DFT results

Task: estimate the r²SCAN result for orthorhombic Y$_2$RhSi (space group Amm2).
Answer: mean Bader basin volume (Y) 16.5 Å³, mean Bader basin volume (Rh) 28.8 Å³ and mean Bader basin volume (Si) 25.8 Å³

Q: What does r²SCAN give for tetragonal Ca$_4$PuS$_5$ (space group I4/mmm)?
A: The mean Bader basin volume (Ca) is 13.3 Å³, the mean Bader basin volume (Pu) is 21.8 Å³ and the mean Bader basin volume (S) is 31.2 Å³.

Task: estimate the r²SCAN+rVV10 result for orthorhombic AgPSe$_2$ (space group P2$_1$2$_1$2$_1$).
Answer: mean Bader basin volume (Ag) 24.8 Å³, mean Bader basin volume (P) 19.0 Å³ and mean Bader basin volume (Se) 29.1 Å³

Q: What does r²SCAN give for cubic LiPdIn$_2$ (space group Fm-3m)?
A: The mean Bader basin volume (Li) is 3.5 Å³, the mean Bader basin volume (Pd) is 22.2 Å³ and the mean Bader basin volume (In) is 22.3 Å³.

Task: estimate the r²SCAN result for trigonal Sc$_3$Ni$_8$Bi (space group P3m1).
Answer: mean Bader basin volume (Sc) 10.6 Å³, mean Bader basin volume (Ni) 14.0 Å³ and mean Bader basin volume (Bi) 21.7 Å³

Q: What does r²SCAN+rVV10 give for Cs2NaGeSb2 (space group Ibam)?
A: The mean Bader basin volume (Cs) is 42.9 Å³, the mean Bader basin volume (Na) is 10.7 Å³, the mean Bader basin volume (Ge) is 24.2 Å³ and the mean Bader basin volume (Sb) is 51.0 Å³.

Task: estimate the r²SCAN result for monoclinic Y$_2$MgRhO$_6$ (space group P2$_1$/c).
Answer: mean Bader basin volume (Y) 12.1 Å³, mean Bader basin volume (Mg) 4.4 Å³, mean Bader basin volume (Rh) 10.6 Å³ and mean Bader basin volume (O) 12.4 Å³

Task: estimate the r²SCAN result for orthorhombic DyCr$_6$Ge$_6$ (space group Amm2).
Answer: mean Bader basin volume (Dy) 15.9 Å³, mean Bader basin volume (Cr) 12.1 Å³ and mean Bader basin volume (Ge) 19.4 Å³

Q: What does r²SCAN give for tetragonal Hf$_4$Pd$_{15}$Al (space group P4/mmm)?
A: The mean Bader basin volume (Hf) is 12.4 Å³, the mean Bader basin volume (Pd) is 16.9 Å³ and the mean Bader basin volume (Al) is 8.2 Å³.

Q: What does r²SCAN give for Li4Be3(PO4)3Br (space group P-43n)?
A: The mean Bader basin volume (Li) is 3.3 Å³, the mean Bader basin volume (Be) is 1.3 Å³, the mean Bader basin volume (P) is 2.7 Å³, the mean Bader basin volume (O) is 16.0 Å³ and the mean Bader basin volume (Br) is 45.1 Å³.

Q: What does r²SCAN+rVV10 give for Tl4Zr6CCl18 (space group C2/m)?
A: The mean Bader basin volume (Tl) is 31.3 Å³, the mean Bader basin volume (Zr) is 12.8 Å³, the mean Bader basin volume (C) is 15.5 Å³ and the mean Bader basin volume (Cl) is 29.2 Å³.

Task: estimate the r²SCAN+rVV10 result for tetragonal BaAg$_2$SbAs (space group P4/nmm).
Answer: mean Bader basin volume (Ba) 26.8 Å³, mean Bader basin volume (Ag) 21.4 Å³, mean Bader basin volume (Sb) 31.1 Å³ and mean Bader basin volume (As) 24.0 Å³

Q: What does r²SCAN+rVV10 give for tetragonal La$_2$GaSb$_4$ (space group P-4m2)?
A: The mean Bader basin volume (La) is 23.4 Å³, the mean Bader basin volume (Ga) is 19.8 Å³ and the mean Bader basin volume (Sb) is 34.2 Å³.

Q: What does r²SCAN+rVV10 give for monoclinic In$_3$SnSe$_6$ (space group P2$_1$/m)?
A: The mean Bader basin volume (In) is 17.7 Å³, the mean Bader basin volume (Sn) is 21.0 Å³ and the mean Bader basin volume (Se) is 30.3 Å³.

Q: What does r²SCAN give for cubic Mg$_6$HfS$_8$ (space group Fm-3m)?
A: The mean Bader basin volume (Mg) is 5.7 Å³, the mean Bader basin volume (Hf) is 11.8 Å³ and the mean Bader basin volume (S) is 29.7 Å³.

Q: What does r²SCAN+U give for rhombohedral Ac$_2$ZnCoO$_6$ (space group R-3)?
A: The mean Bader basin volume (Zn) is 7.7 Å³, the mean Bader basin volume (Co) is 6.6 Å³, the mean Bader basin volume (Ac) is 19.5 Å³ and the mean Bader basin volume (O) is 11.3 Å³.

Task: estimate the r²SCAN result for Tb3Pt2Ga9 (space group Immm).
Answer: mean Bader basin volume (Tb) 17.3 Å³, mean Bader basin volume (Pt) 23.2 Å³ and mean Bader basin volume (Ga) 17.5 Å³

Q: What does r²SCAN give for Ca5Mg3 (space group Cmmm)?
A: The mean Bader basin volume (Ca) is 20.5 Å³ and the mean Bader basin volume (Mg) is 56.8 Å³.

Q: What does r²SCAN+rVV10 give for Rb2ThBr4Cl2 (space group C2/m, No. 12)?
A: The mean Bader basin volume (Rb) is 30.2 Å³, the mean Bader basin volume (Th) is 20.4 Å³, the mean Bader basin volume (Br) is 41.1 Å³ and the mean Bader basin volume (Cl) is 34.8 Å³.

Task: estimate the r²SCAN+rVV10 result for monoclinic K$_2$BaI$_4$ (space group C2/m).
Answer: mean Bader basin volume (K) 23.4 Å³, mean Bader basin volume (Ba) 29.7 Å³ and mean Bader basin volume (I) 61.1 Å³

Q: What does r²SCAN give for tetragonal Sc$_3$AuAl$_2$ (space group P4/mmm)?
A: The mean Bader basin volume (Sc) is 12.0 Å³, the mean Bader basin volume (Au) is 28.6 Å³ and the mean Bader basin volume (Al) is 25.7 Å³.

Q: What does r²SCAN give for DyCo4B4 (space group P42/nmc, No. 137)?
A: The mean Bader basin volume (Dy) is 13.2 Å³, the mean Bader basin volume (Co) is 10.1 Å³ and the mean Bader basin volume (B) is 8.1 Å³.

Q: What does r²SCAN give for tetragonal ordered Mg$_{1.5}$Zn$_{0.5}$Ag (space group P4/mmm)?
A: The mean Bader basin volume (Mg) is 6.3 Å³, the mean Bader basin volume (Ag) is 29.9 Å³ and the mean Bader basin volume (Zn) is 28.1 Å³.

Q: What does r²SCAN give for monoclinic NiZnBi (space group P2$_1$/m)?
A: The mean Bader basin volume (Ni) is 13.6 Å³, the mean Bader basin volume (Zn) is 14.5 Å³ and the mean Bader basin volume (Bi) is 26.1 Å³.

Task: estimate the r²SCAN result for Nb3Mo2Ru (space group P4/mmm).
Answer: mean Bader basin volume (Nb) 14.4 Å³, mean Bader basin volume (Mo) 17.9 Å³ and mean Bader basin volume (Ru) 19.3 Å³

Q: What does r²SCAN give for cubic TiPdCuZn (space group F-43m)?
A: The mean Bader basin volume (Ti) is 9.9 Å³, the mean Bader basin volume (Pd) is 19.0 Å³, the mean Bader basin volume (Cu) is 14.3 Å³ and the mean Bader basin volume (Zn) is 12.8 Å³.

Task: estimate the r²SCAN result for Ni3RhS6 (space group R3).
Answer: mean Bader basin volume (Ni) 9.7 Å³, mean Bader basin volume (Rh) 13.8 Å³ and mean Bader basin volume (S) 18.5 Å³

Task: estimate the r²SCAN+U result for monoclinic Na$_2$CrF$_4$ (space group P2$_1$/c).
Answer: mean Bader basin volume (Na) 8.2 Å³, mean Bader basin volume (Cr) 10.7 Å³ and mean Bader basin volume (F) 15.3 Å³

Task: estimate the r²SCAN+rVV10 result for orthorhombic La$_4$BiAs$_3$ (space group Pmmm).
Answer: mean Bader basin volume (La) 23.6 Å³, mean Bader basin volume (Bi) 43.1 Å³ and mean Bader basin volume (As) 37.2 Å³

Q: What does r²SCAN give for trigonal NpPtPH (space group P3m1)?
A: The mean Bader basin volume (Np) is 19.2 Å³, the mean Bader basin volume (Pt) is 19.1 Å³, the mean Bader basin volume (P) is 18.4 Å³ and the mean Bader basin volume (H) is 4.2 Å³.

Task: estimate the r²SCAN result for rhombohedral In$_2$Sn$_5$ (space group R-3m).
Answer: mean Bader basin volume (In) 25.7 Å³ and mean Bader basin volume (Sn) 27.5 Å³

Q: What does r²SCAN give for rhombohedral Ga$_2$Sn$_3$ (space group R-3c)?
A: The mean Bader basin volume (Ga) is 20.9 Å³ and the mean Bader basin volume (Sn) is 27.3 Å³.